ωB97M-V/C-PCM//B3LYP-D4 predicts that the attack of OH⁻ on Si(OH)$_3$-OTi(OH)$_3$ (a cluster representing titanium silicate) that breaks the Si–O bond in water (extra explicit waters: 3, etchant: 1 M, mechanism: associative) (remark: this method missed its lab check; the metal has fewer neighbors than in many solids, so may react far more easily than its film; the metal may hold too few waters; forms with a further bridge, which can be much lower, were left out) has a Δ‡G at 25 °C (greatest increase from the reactants or any preceding local minimum) of 87.2 kJ/mol and a log10(k$_{Eyring}$/s⁻¹) per bond at 25 °C with 1 mol/L etchant of -2.5. LC-ωPBE-D3(BJ)/SMD//B3LYP-D4 predicts that aqueous hydrolysis of the silicon–nitrogen bond by H2O in silicon nitride modeled as the Si(NH$_2$)F$_2$-NH$_2$ cluster (+3 explicit H2O, pure H2O, associative) (remark: this method missed its lab check; ωB97M-V's Si-N barriers are far below those from measured etch rates) has a Δ‡G at 25 °C (greatest increase from the reactants or any preceding local minimum) of 38.8 kJ/mol and a log10 k (Eyring, per bond, k in s⁻¹, 25 °C, pure water) of 6.0. ωB97M-V/C-PCM//B3LYP-D4 gives the rupture of the Si–N linkage of Si(NHSiH$_3$)$_3$-NH$_2$, a molecular model of silicon nitride, by HF together with H$_3$PO$_4$ in aqueous medium (with 3 extra water molecules treated explicitly, 1 mol L⁻¹ preassembled etchant, via an associative pathway) (remark: this method missed its lab check; ωB97M-V's Si-N barriers are far below those from measured etch rates) a free energy of activation ΔG$_{act}$ (25 °C, max. rise from reactants or any prior minimum, even off-path) of 68.3 kJ/mol and a log10 k (Eyring, per bond, k in s⁻¹, 25 °C, 1 M preassociated etchant) of 0.8. ωB97M-V/SMD//B3LYP-D4 gives Si-N bond scission by aqueous HF in Si(NH$_2$)$_2$F-NHSiH$_3$ (a model cluster for Si3N4) (3 extra explicit H2O, [etchant] = 1 M, associative alternative to the lowest pathway found) (remark: this method missed its lab check; ωB97M-V's Si-N barriers are far below those from measured etch rates) a Δ‡G at 25 °C (greatest increase from the reactants or any preceding local minimum) of 77.2 kJ/mol. ωB97M-V/SMD//B3LYP-D4 gives Si(SiH$_3$)$_3$-F + H2O (aqueous Si-F cleavage assisted by H$_3$PO$_4$, cluster model of halogen-etched Si) (with 3 extra water molecules treated explicitly, 1 mol L⁻¹ etchant, direct pathway involving no adduct) (remark: this method missed its lab check) a Δ‡G at 25 °C (greatest increase from the reactants or any preceding local minimum) of 73.5 kJ/mol, a log10(k$_{Eyring}$/s⁻¹) per bond at 25 °C with 1 mol/L etchant of -0.1 and a common logarithm of the per-bond second-order rate constant k$_2$ in L mol⁻¹ s⁻¹ (Eyring theory, 25 °C, infinite dilution) of -0.1. PBE0-D3(BJ)/SMD//B3LYP-D4 predicts that the aqueous cleavage of the Si-O bond of SiF-O at a corner of the cube Si8O12, whose other corners bear H (a cluster model of SiO2) by H3PO4 (3 further explicit waters, etchant at 1 mol/L, associative path) (remark: this method missed its lab check) has a Δ‡G at 25 °C (greatest increase from the reactants or any preceding local minimum) of 70.7 kJ/mol and a log10(k$_{Eyring}$/s⁻¹) per bond at 25 °C with 1 mol/L etchant of 0.4. ωB97M-V/C-PCM//B3LYP-D4 predicts that the aqueous cleavage of the Si-O bond of Si(NH2)2(OH)-OSiH3 (a cluster model of silicon oxynitride) by water (3 further explicit waters, in pure water, associative path) (remark: this method missed its lab check; probably overstates the barrier, as another protonated group would leave first) has a free energy of activation ΔG$_{act}$ (25 °C, max. rise from reactants or any prior minimum, even off-path) of 71.6 kJ/mol and a log10 k (Eyring, per bond, k in s⁻¹, 25 °C, pure water) of 0.3. PBE0-D3(BJ)/SMD//B3LYP-D4 predicts that H2O2-mediated cleavage of the Nb–N bond in aqueous solution (O–O bond preserved, oxidised niobium nitride surface modelled as a NbO(OH)2-NHNbO(OH)2 cluster) (3 additional explicit water molecules, 1 M etchant, pathway in which the metal first binds the incoming group) (remark: this method missed its lab check; rough, as its top isn't a saddle; the metal has fewer neighbors than in many solids, so may react far more easily than its film; the metal may hold too few waters; ωB97M-V's barriers on metals are below measured ones; forms with a further bridge, which can be much lower, were left out) has a free energy of activation ΔG$_{act}$ (25 °C, max. rise from reactants or any prior minimum, even off-path) of 30.6 kJ/mol and a log10(k$_{Eyring}$/s⁻¹) per bond at 25 °C with 1 mol/L etchant of 7.4. LC-ωPBE-D3(BJ)/SMD//B3LYP-D4 predicts that the rupture of the Si–N linkage of Si(NH$_2$)$_3$-NHSiH$_3$, a molecular model of silicon nitride, by HF together with HCl in aqueous medium (associative mechanism, not the lowest pathway located, 3 additional explicit waters, preformed etchant complex at 1 mol/L) (remark: this method missed its lab check; ωB97M-V's Si-N barriers are far below those from measured etch rates) has a Δ‡G at 25 °C (greatest increase from the reactants or any preceding local minimum) of 57.9 kJ/mol. ωB97M-V/C-PCM//B3LYP-D4 gives the aqueous cleavage of the Si-O bond of SiF3-OB(OH)3⁻ (a cluster model of borosilicate glass) by OH⁻ (3 further explicit waters, etchant at 1 mol/L, a second alternative to the lowest path found, associative path) (remark: this method missed its lab check; continuum solvation is poor at so high a charge) a Δ‡G at 25 °C (greatest increase from the reactants or any preceding local minimum) of 64.4 kJ/mol. LC-ωPBE-D3(BJ)/SMD//B3LYP-D4 predicts that the reaction of the OH⁻ anion with GeCl(OH)$_2$–OGeH$_3$ (model compound for GeO$_2$) that cleaves the Ge–O linkage in water (3 extra explicit H2O, [etchant] = 1 M, associative alternative to the lowest pathway found) (remark: this method missed its lab check) has a Δ‡G at 25 °C (greatest increase from the reactants or any preceding local minimum) of 59.5 kJ/mol. r²SCAN-D4/SMD//B3LYP-D4 gives the aqueous cleavage of the Si-H bond of Si(SiH3)(PH2)(OH)-H (a cluster model of silicon with phosphorus) by F⁻ (extra explicit waters: 3, etchant: 1 M, mechanism: associative) (remark: this method missed its lab check; rough, as its top isn't a saddle) a Δ‡G at 25 °C (greatest increase from the reactants or any preceding local minimum) of 71.4 kJ/mol and a log10(k$_{Eyring}$/s⁻¹) per bond at 25 °C with 1 mol/L etchant of 0.3. ωB97M-V/SMD//B3LYP-D4 predicts that aqueous Si-Si hydrolysis in SiGe modeled as the Si(GeH$_3$)(SiH$_3$)(OH)-SiH$_3$ cluster (direct pathway with no adduct intermediate, in pure water, 3 extra water molecules treated explicitly) (remark: this method missed its lab check) has a Δ‡G at 25 °C (greatest increase from the reactants or any preceding local minimum) of 108.0 kJ/mol and a log10 k (Eyring, per bond, k in s⁻¹, 25 °C, pure water) of -6.1. ωB97M-V/SMD//B3LYP-D4 gives Si–O bond cleavage in the silicon oxynitride cluster model Si(NH$_2$)$_2$(OH)-OSiH$_3$ by HF$_2$⁻ in aqueous solution (3 extra explicit H2O, [etchant] = 1 M, associative alternative to the lowest pathway found) (remark: this method missed its lab check) a Δ‡G at 25 °C (greatest increase from the reactants or any preceding local minimum) of 76.4 kJ/mol. r²SCAN-D4/SMD//B3LYP-D4 predicts that the aqueous cleavage of the Ta-N bond of TaO(OH)2-NHTaO(OH)2 (a cluster model of the oxidised surface of a nitride of Ta) by HF2⁻ (3 further explicit waters, etchant at 1 mol/L, a path on which the metal first binds the new group) (remark: this method missed its lab check; the metal has fewer neighbors than in many solids, so may react far more easily than its film; the metal may hold too few waters; ωB97M-V's barriers on metals are below measured ones; forms with a further bridge, which can be much lower, were left out) has a Δ‡G at 25 °C (greatest increase from the reactants or any preceding local minimum) of 45.6 kJ/mol and a log10(k$_{Eyring}$/s⁻¹) per bond at 25 °C with 1 mol/L etchant of 4.8. ωB97M-V/C-PCM//B3LYP-D4 gives the aqueous cleavage of the B-O bond of B(OH)2-OSi(OH)3 (a cluster model of borosilicate glass) by HF with H3PO4 (associative mechanism, not the lowest pathway located, 3 additional explicit waters, preformed etchant complex at 1 mol/L) (remark: this method missed its lab check) a Δ‡G at 25 °C (greatest increase from the reactants or any preceding local minimum) of 72.4 kJ/mol.